| Crystal | Symmetry | Method | Result |
|---|---|---|---|
| Co$_2$MnSi | P4/mmm | DFT (r2SCAN) | stiffness matrix element C$_{11}$ 421 GPa; stiffness matrix element C$_{12}$ 93.1 GPa; stiffness matrix element C$_{13}$ 184 GPa; stiffness matrix element C$_{33}$ 321 GPa; stiffness matrix element C$_{44}$ 178 GPa; stiffness matrix element C$_{66}$ 88.9 GPa |
| CaAgGa$_4$ | Cmcm | DFT (r2SCAN) | stiffness matrix element C$_{44}$ 32.3 GPa; stiffness matrix element C$_{55}$ 39.5 GPa; stiffness matrix element C$_{66}$ 18.1 GPa |
| NiSnTeO$_6$ | P-31c | r2SCAN+U | stiffness matrix element C$_{11}$ 342 GPa; stiffness matrix element C$_{12}$ 139 GPa; stiffness matrix element C$_{13}$ 138 GPa; stiffness matrix element C$_{33}$ 267 GPa; stiffness matrix element C$_{44}$ 129 GPa; stiffness matrix element C$_{15}$ 1.9 GPa |
| CrGeOS | Amm2 | r2SCAN+rVV10 | stiffness matrix element C$_{44}$ 0.9 GPa; stiffness matrix element C$_{55}$ 3.1 GPa; stiffness matrix element C$_{66}$ 29.0 GPa |